First-principles data

According to r2SCAN+D3(BJ)-ATM, a neutral Sn-on-Ti antisite in HfTiSnS6 in P3m1 (36-atom cell, from the pure elements) has a formation energy of 3.27 eV.
According to HSE, a neutral Cd-on-Zn antisite in CdZnSe2 in I-42d (32-atom cell, from the pure elements) has a formation energy of 0.29 eV.
According to r2SCAN+D3(BJ)-ATM, the neutral silver self-interstitial (Ag_i) in Ag4LaMg5 in P4/mmm, no. 123 (40-atom host supercell, chemical potentials taken from the elemental phases) has a formation energy of 0.76 eV.
At the r2SCAN+SOC level, the neutral yttrium self-interstitial (Y_i) in In6Y2La in P6/mmm, no. 191 (27-atom host supercell, chemical potentials taken from the elemental phases) (remark: doubtful: it includes the strain energy of another functional's geometry) shows a formation energy of 2.68 eV.
According to r2SCAN+rVV10, a neutral francium vacancy defect (VFr) in Ni3Fr2S4 in Fmmm, no. 69 (36-atom host supercell, chemical potentials taken from the elemental phases) has a formation energy of 2.86 eV.
At the r²SCAN level, a neutral Co vacancy in Y2RhCoC in P4/mmm (30-atom cell, from the pure elements) shows a formation energy of 2.85 eV.
According to r²SCAN, a neutral fluorine vacancy defect (VF) in MnCaCs2F6 in Fm-3m, no. 225 (30-atom host supercell, chemical potentials taken from the elemental phases) has a formation energy of 6.50 eV.
According to SCAN+rVV10, a neutral sulfur-on-tellurium antisite defect (STe) (site 1 of 2) in Y8As3Te4S in R-3m, no. 166 (32-atom host supercell, chemical potentials taken from the elemental phases) (remark: doubtful: it includes the strain energy of another functional's geometry) has a formation energy of -0.91 eV.
According to r²SCAN, a neutral lithium-on-tellurium antisite defect (LiTe) in Li3HTeO4 in P21/m, no. 11 (36-atom host supercell, chemical potentials taken from the elemental phases) (remark: doubtful: it includes the strain energy of another functional's geometry) has a formation energy of 4.88 eV.
According to MACE-MPA-0 (machine-learned potential), a neutral gallium vacancy defect (VGa) (next to 2 P and 2 Sb) in ordered GaP0.625Sb0.375 in R3, no. 146 (32-atom host supercell, chemical potentials taken from the elemental phases) has a formation energy of 1.46 eV.
According to HSE, a neutral Si interstitial in IrPtSi in F-43m (48-atom cell, from the pure elements) (remark: doubtful: it includes the strain energy of another functional's geometry) has a formation energy of -0.35 eV.
According to GGA-PBEsol, a neutral W vacancy (site 1 of 2) in WIr2Rh in Amm2 (32-atom cell, from the pure elements) has a formation energy of 3.10 eV.
At the r²SCAN level, the neutral palladium self-interstitial (Pd_i) in PdUSb2 in P4/nmm, no. 129 (32-atom host supercell, chemical potentials taken from the elemental phases) (remark: doubtful: it includes the strain energy of another functional's geometry) shows a formation energy of -1.50 eV.
According to GGA-PBEsol, a neutral silver vacancy defect (VAg) (site 4 of 4) in Al3Ag4 in P1, no. 1 (28-atom supercell, Al-rich conditions) has a formation energy of 0.70 eV.
According to vdW-DF-C09, a neutral Au vacancy (9-fold site) in BaAu3Si in I4mm (25-atom cell, from the pure elements) (remark: doubtful: it includes the strain energy of another functional's geometry) has a formation energy of 1.26 eV.
According to HSE, a neutral oxygen vacancy defect (VO) (next to 1 Hf, 1 Nb and 1 Ti) in Ti2NbHfO8 in C222, no. 21 (36-atom host supercell, chemical potentials taken from the elemental phases) (remark: doubtful: it includes the strain energy of another functional's geometry) has a formation energy of 5.66 eV.